Simulation summary

Compound, Case, Theory, Remark, Bader charge of the reacting O atom at the transition state [e], Bader charge of the reacting Si atom at the transition state [e], Bader charge of the reacting F atom at the transition state [e], Bader charge of the reacting H atom at the transition state [e]
low-cristobalite SiO2(101) carrying 4.9 single silanol (≡Si–OH) sites per nm², "etch step (*O)SiF2(CH3) + HF(g) → *OH + SiF3(CH3)(g) (HF breaking the last Si-O back bond), 1.63 nm² slab model", r²SCAN+rVV10, charges from the smooth valence density, -1.56, 3.14, -0.80, 0.69